compound, space group, case, method, remark, result
adsorbate-free β-Ga2O3(010), -, "reaction TiCl4 → TiCl3* + Cl* (dissociative adsorption), 1.37 nm² surface cell", r2SCAN+rVV10, other bonds change too; the saddle covers only a later part of the step, net Bader charge of the reacting Ga atom at the saddle point 1.88 e; net Bader charge of the reacting O atom at the saddle point -1.26 e; net Bader charge of the reacting Ti atom at the saddle point 2.16 e; net Bader charge of the reacting Cl atom at the saddle point -0.59 e
bare Cu(100) surface, -, "ordered monolayer of the alcohol C8H18O (R-OH → RO* + ½ H2, R = octyl)", BEEF-vdW on rev-vdW-DF2 geometries, this kind of calculation missed its lab check, "grafting density giving the lowest per-molecule energy (of 3.94, 4.51 and 5.26) 3.94 molecules/nm²"
the reaction Mo(C6H6)(CO)3* + O* → Mo(CO)3* + cyclo[CH(O)CHCHCHCHCH]* on Mo(110) precovered with 9.1 O per nm², -, 1.75 nm² cell, r2SCAN+rVV10//rev-vdW-DF2, "the same calculation in rev-vdW-DF2 missed its lab check on clean surfaces' barriers; the path's real top is probably higher; only an estimate, as no saddle converged; the clean surface's cell may differ in width; the clean surface's value is doubtful", "transition-state destabilisation relative to the clean surface, both energies referenced to the gas (positive = less stable) 2.29 eV"
initially unpassivated tantalum (110) surface with oxygen adsorbed to an areal density of 26.1 atoms/nm², -, 0.92 nm² surface cell, r2SCAN+rVV10, "a rebuilt layer, which a real surface needn't reach; from a provisional projection", "mean O–Ta pair ICOHP for added O located more than 0.6 Å below the topmost of its 4 bonded Ta -3.82 eV; average ICOBI(O–Ta) (added O bound to 4 Ta, one or more of which sit over 0.6 Å above it) 0.45"
rhombohedral LAO, -, N(i), r2SCAN meta-GGA, the spin is unsure; a lower state may be missing; the guest may have taken a host atom's site, number of unpaired electrons in the -3 charge state 0.0
uncovered Ge(100)-p(2×2) with buckled surface dimers, -, "reaction ZrCp(NMe2)3 → Zr(C5H5)(NMe2)2* + NMe2* (dissociative adsorption), 1.28 nm² surface cell", RPBE//r2SCAN+rVV10, not checked against measurements, "reaction energy from separated reactants to product 0.16 eV; energy change from the separated reactants to the product, at the best site located 0.12 eV"
interstitial carbon near the interface between nitrided SiO2 and 4H-SiC(11-20), -, "2.3 Å into the 4H-SiC from interface 2, bonded to 1 C + 1 N + 1 Si at charge +2, bonded to 4 Si at charge -1, Fermi level at the VBM of 4H-SiC, against graphite", HSE06 hybrid DFT, one site in one model; its depth differs with its charge; not checked against measurements, E_form(q = +2) 3.44 eV
cleavage of the Si–O bond by aqueous HF2⁻ in the SiF3-OSi(OH)3 cluster model of SiO2, -, "4 extra explicit H2O, [etchant] = 1 M, associative pathway", ωB97M-V/SMD//B3LYP-D4, "this method missed its lab check; in ωB97M-V/SMD it lies below a neighboring minimum, so is no barrier from that side", "relative Gibbs energy of TS1 (Si-F bond forming and H transfer, 25 °C, separated reactants taken as zero) 5.8 kJ mol⁻¹; ΔG(TS3, H transfer) vs. separated reactants at 25 °C -45.0 kJ mol⁻¹"
c-silicon, -, "Sn(Si)–F(i), net magnetization 0 μB (q = +1), 1 μB (q = 0), metastable geometry for q = +1", DD-r2SCAN, it has rearranged away from the named sites; one charge is never the lowest (negative U); the pair isn't bound at some charges; such values missed their lab check, "Franck–Condon relaxation energy in charge state +1 after a vertical transition from charge state 0 0.13 eV; Huang–Rhys factor on the q = +1 potential energy surface, starting from the q = 0 structure 12; effective mode energy in charge state +1, one-dimensional +1/0 configuration coordinate 11 meV; effective mode energy in charge state 0, one-dimensional +1/0 configuration coordinate 11 meV; luminescence band width at 0 K for capture of a hole by the defect with charge 0 0.08 eV"
3C-silicon carbide, #216, "Cr(Si), 3C polytype, charge +1, spin 1/2, about D2d symmetry, nucleus: Si with 4 C at 1.88 to 1.89 Å, 4.36 Å from the atom with the most spin, mean of 4 alike", HSE06 hybrid DFT, -, ∫(ρ↑ − ρ↓) dV over the atom's Voronoi cell 0.000 electrons
gaseous AlMe(Me-amd), -, "name: (N,N'-dimethylacetamidinato)(methyl)aluminium", binary-encounter-Bethe (BEB) theory on G0W0 levels//ωB97X-D3(BJ), not checked against measurements, ⟨σ_ion v⟩ for Maxwellian electrons at kT_e = 2 eV 1.7e-15 m³/s; ⟨σ_ion v⟩ for Maxwellian electrons at kT_e = 3 eV 8.5e-15 m³/s; ⟨σ_ion v⟩ for Maxwellian electrons at kT_e = 5 eV 4e-14 m³/s; ⟨σ_ion v⟩ for Maxwellian electrons at kT_e = 10 eV 1.8e-13 m³/s
α-AlF3(01-12) with an added AlF3 monomer, -, "ligand transfer F* + GeCl4 → Cl* + GeFCl3, which hands Cl to the added Al atom (originally bonded to 5 F), 1.92 nm² surface cell", transition-state theory on r2SCAN+rVV10, this method missed its lab check on barriers; a higher saddle may lie on the way; a lower path may exist; the barrier may be largely the molecule's release from another site; the products lie above the transition state, "log10 of the rate per vacant site in s⁻¹ for barrier crossing from the gas phase, 1 Torr and 150 °C -6.9; log10 of the rate per vacant site in s⁻¹ for barrier crossing from the gas phase, 1 Torr and 250 °C -5.2; log10 of the rate per vacant site in s⁻¹ for barrier crossing from the gas phase, 1 Torr and 350 °C -4.0; log10 of the rate constant (s⁻¹) from the adsorbed state at 150 °C -3.1; log10 of the rate constant (s⁻¹) from the adsorbed state at 250 °C 0.1; log10 of the rate constant (s⁻¹) from the adsorbed state at 350 °C 2.2"